1. Ga<sub>4</sub>TeSe<sub>3</sub> [P3m1], neutral Ga-on-Te antisite defect (GaTe), 32 atoms per supercell: HSE03 calculated energy separation between the highest filled and lowest empty states 0.000 eV
2. Mo<sub>2</sub>SeTe<sub>3</sub> [P3m1], Sb atom occupying a Te lattice site (SbTe) (site 2 of 3), 16.7% Sb doping: LDA calculated energy separation between the highest filled and lowest empty states 0.000 eV
3. HfSSe [P2/m], -3% equibiaxial strain in (100) ∥ hexagonal {0001}: LDA calculated energy separation between the highest filled and lowest empty states 0.000 eV
4. β-germanium nitride, neutral Ge vacancy (VGe), 28 atoms per supercell: HSE06 calculated energy separation between the highest filled and lowest empty states 1.380 eV, net μ<sub>spin</sub> per cell 4 Bohr magnetons, maximum local spin moment 0.639 Bohr magnetons
5. In<sub>2</sub>Al<sub>2</sub>N<sub>3</sub>As [Pm], O atom occupying a N lattice site (ON) (site 1 of 3), 16.7% O doping: PBEsol calculated energy separation between the highest filled and lowest empty states 0.000 eV
6. zinc-blende SiGe, Mn atom occupying a Si lattice site (MnSi), 1 of 16 replaced: HSEsol calculated energy separation between the highest filled and lowest empty states 0.000 eV, net μ<sub>spin</sub> per cell 3 Bohr magnetons, maximum local spin moment 3.994 Bohr magnetons
7. BiSb<sub>3</sub>Se<sub>3</sub>Te<sub>3</sub> [Cm], neutral Sb-on-Se antisite defect (SbSe) (next to 3 Sb), 30 atoms per supercell: PBE0 (remark: doubtful: the step to a band edge, which was taken from another method's bands, may not hold here) calculated energy separation between the highest filled and lowest empty states 0.000 eV
8. Al<sub>3</sub>P<sub>2</sub>As [P3m1], neutral P-on-Al antisite defect (PAl) (next to 4 P), 24 atoms per supercell: PBE calculated energy separation between the highest filled and lowest empty states 0.000 eV
9. Ga<sub>3</sub>Al<sub>9</sub>O<sub>17</sub>N [P1]: r²SCANh+D4 calculated energy separation between the highest filled and lowest empty states 3.091 eV, maximum local spin moment 0.621 Bohr magnetons
10. cubic perovskite cesium cadmium fluoride [Pm-3m], O atom occupying a F lattice site (OF), 4.17% O doping: HSEsol calculated energy separation between the highest filled and lowest empty states 2.877 eV, net μ<sub>spin</sub> per cell 1 Bohr magnetons, maximum local spin moment 0.757 Bohr magnetons
11. Ga<sub>6</sub>PAs<sub>2</sub>Sb<sub>3</sub> [Pm]: PW91 calculated energy separation between the highest filled and lowest empty states 0.024 eV
12. stannite copper zinc germanium selenide, Pb atom occupying a Cu lattice site (PbCu), 1 of 8 replaced: PBEsol calculated energy separation between the highest filled and lowest empty states 0.000 eV
13. Sn<sub>4</sub>S<sub>7</sub>Se [Pm], neutral Sn self-interstitial (Sn<sub>i</sub>), 24 atoms per supercell: PBE+D3(BJ) calculated energy separation between the highest filled and lowest empty states 0.000 eV
14. Ge<sub>2</sub>Si<sub>3</sub> [Cm], neutral Ge vacancy (VGe) (next to 4 Si), 30 atoms per supercell: rSCAN (remark: doubtful: the moment doesn't fit the electron count, so bands are partly filled on this k-mesh) calculated energy separation between the highest filled and lowest empty states 0.000 eV
15. Mo<sub>4</sub>SeTe<sub>7</sub> [P3m1], neutral Mo-on-Te antisite defect (MoTe) (site 5 of 7), 36 atoms per supercell: LDA calculated energy separation between the highest filled and lowest empty states 0.000 eV
16. thallium tetrafluoroaluminate [I4/mcm], neutral Tl vacancy (VTl), 24 atoms per supercell: HSEsol (remark: doubtful: a missing or small moment may come from starting with too little spin, or none) calculated energy separation between the highest filled and lowest empty states 0.000 eV, net μ<sub>spin</sub> per cell 0.000 Bohr magnetons, maximum local spin moment 0.000 Bohr magnetons
17. ZrSnSe<sub>4</sub> [P-3m1], In atom occupying a Zr lattice site (InZr), 25% In doping: LDA calculated energy separation between the highest filled and lowest empty states 0.000 eV
18. Zr<sub>2</sub>GeSiS<sub>2</sub> [P-4m2], neutral Ge vacancy (VGe), 24 atoms per supercell: MS2 calculated energy separation between the highest filled and lowest empty states 0.000 eV
19. Cd<sub>5</sub>SSe<sub>2</sub>Te<sub>2</sub> [R3m], In atom occupying a Cd lattice site (InCd) (next to 1 Se and 3 Te), 20% In doping: PBE calculated energy separation between the highest filled and lowest empty states 0.000 eV
20. SnSi<sub>3</sub>Ge<sub>4</sub> [Cm], neutral Ge vacancy (VGe) (site 6 of 8), 48 atoms per supercell: HSE06 calculated energy separation between the highest filled and lowest empty states 0.000 eV, net μ<sub>spin</sub> per cell 0.000 Bohr magnetons, maximum local spin moment 0.000 Bohr magnetons
21. Al2NP [Cm], Ge substituting for P, under -2.25% of biaxial strain in the (10-10) plane (on the ordered crystal's own axes), 1 in 8: HSE06 (remark: doubtful: the moment doesn't fit the electron count, so bands are partly filled on this k-mesh) calculated energy separation between the highest filled and lowest empty states 0.000 eV, net μ<sub>spin</sub> per cell 0.731 Bohr magnetons, maximum local spin moment 0.204 Bohr magnetons
22. indium nitride, Ge atom occupying a N lattice site (GeN), 1 of 18 replaced: PBE (remark: doubtful: the moment doesn't fit the electron count, so bands are partly filled on this k-mesh) calculated energy separation between the highest filled and lowest empty states 0.000 eV
23. 2H-molybdenum ditelluride, neutral Mo vacancy (VMo), 24 atoms per supercell: rev-vdW-DF2 calculated energy separation between the highest filled and lowest empty states 0.000 eV
24. WMoTe<sub>4</sub> [P-6m2], Br atom occupying a Te lattice site (BrTe) (next to 3 W), doped at 1 in 16, biaxially strained by +1% in the (0001) plane: vdW-DF-C09 calculated energy separation between the highest filled and lowest empty states 0.000 eV
25. In<sub>3</sub>Ga<sub>3</sub>P<sub>5</sub>As [P3m1], neutral In vacancy (VIn) (next to 4 P), 36 atoms per supercell: PBE calculated energy separation between the highest filled and lowest empty states 0.000 eV
26. InGa<sub>3</sub>Te<sub>4</sub> [P3m1], Zn atom occupying a Ga lattice site (ZnGa) (site 1 of 3), 1 of 12 replaced: LDA calculated energy separation between the highest filled and lowest empty states 0.000 eV
27. Mo<sub>2</sub>STe<sub>3</sub> [P3m1], neutral S vacancy (VS), 24 atoms per supercell: PBEsol calculated energy separation between the highest filled and lowest empty states 0.000 eV
28. aluminum arsenide [I-4m2], neutral As vacancy (VAs), 32-atom supercell at -1% (001) epitaxial strain: PBE+D4 calculated energy separation between the highest filled and lowest empty states 0.000 eV
29. indium arsenide, neutral interstitial F (F<sub>i</sub>), 32 atoms per supercell: WC calculated energy separation between the highest filled and lowest empty states 0.000 eV
30. In<sub>4</sub>Sb<sub>2</sub>AsP [P-42m], neutral In-on-As antisite defect (InAs), 32 atoms per supercell: LDA calculated energy separation between the highest filled and lowest empty states 0.000 eV
31. HfSnZr<sub>2</sub>O<sub>6</sub>S<sub>2</sub> [Fmm2], Cu atom occupying a Zr lattice site (CuZr), 1 of 4 replaced: HSE06 calculated energy separation between the highest filled and lowest empty states 2.604 eV, net μ<sub>spin</sub> per cell 1 Bohr magnetons, maximum local spin moment 0.700 Bohr magnetons
32. Zn2SSe [P3m1], P substituting for Se (site 3 of 3), 16.7% P: PBEsol calculated energy separation between the highest filled and lowest empty states 0.000 eV